Calculated properties

formula & space group & system & method & result \\
\hline
C$_8$H$_8$O$_2$Se$_2$ & P$\bar{1}$ & - & HSE06+D3 & crystallographic density D$_x$ 2.150 g/cm3; average nearest-neighbor distance 1.219 Å; lattice constant a 4.037 Å; lattice constant b 5.716 Å; c-axis lattice parameter 10.05 Å; Se-site bond length averaged over the 2 nearest neighbours 1.897 Å \\
cubic perovskite potassium niobate & - & - & HSE06 & calculated band gap 2.87 eV \\
MnZnS2 & P3m1 & spins ferromagnetic & PBEsol & maximum spin magnetic moment on a single atom 4.262 Bohr magnetons \\
LaAgInGa$_2$ & Imm2 & - & PET-OMat-S (machine-learned potential) & atomic volume 22.8 Å³ per atom \\
In$_5$BP$_6$ & C2/m & - & r²SCAN & DOS within ~0.4 eV of E$_F$ 0.296 states/eV per atom \\
HfZr$_2$Se$_6$ & P$\bar{3}$1m & P$\bar{3}$1m ordering, 67% unlike pairs & r2SCAN+D3(BJ) & atomic volume 25.4 Å³ per atom \\
BaCuAs & I4$_1$md & - & r²SCAN & calculated band gap 0.24 eV \\
LuNi$_2$TaO$_6$ & R3 & - & HSE06 & single-crystal elastic constant C33 257.2 GPa; single-crystal elastic constant C44 85.33 GPa; maximum spin magnetic moment on a single atom 1.722 Bohr magnetons; Poisson's ratio from the Hill-averaged bulk and shear moduli 0.306; longitudinal acoustic velocity (polycrystalline average) 5.806 km s⁻¹; polycrystalline shear wave velocity 3.070 km s⁻¹ \\